DFT results

formula & symmetry & theory & remark & net magnetization [μB per atom] \\
\hline
NiCrAc2O6 & I4/mmm & r²SCAN+U & - & 0.40 \\
Mg2Hf5O12 & P-1 & GGA-PBE & - & 0.00 \\
AgCuMnO4 & P2/m & r²SCAN+U & the magnetic order is undecided & 0.00 \\
BaLa2NiO5 & I4/mcm & GGA-PBE & - & 0.00 \\
Pb3WO6 & Cmc21 & GGA-PBE & - & 0.00 \\
Ca3Ni7Cu2 & R-3m & GGA-PBE & - & 0.00 \\
LiCuO & Cmme & r²SCAN & - & 0.00 \\
CrNbVO6 & Cmmm & r²SCAN+U & - & 0.44 \\
Cs2CdF4 & I4/mmm & r²SCAN & - & 0.00 \\
Li5NiN2 & P6/mmm & r²SCAN & - & 0.12 \\
KLuO2 & P63/mmc & r²SCAN & - & 0.00 \\
V7B10P2 & P-6m2 & GGA-PBE & - & 0.00 \\